Simulation summary

Task: estimate the r2SCAN+rVV10 result for the reaction Ru(chd)(CO)3 → Ru(chd)(CO)2* + CO* (Ru(chd)(CO)3 = tricarbonyl(1,3-cyclohexadiene)ruthenium) at a full inhibitor layer of trimethoxy(propyl)silane (bound by Si(nPr)(OMe)3 → SiC6H15O3* + ½ H2; 1.9 per nm²) on clean Ru(0001) (lateral cell area: 1.57 nm²) (remark: the inhibitors move aside, over an unknown barrier).
Answer: transition-state Bader charge of the reacting C atom 0.57 e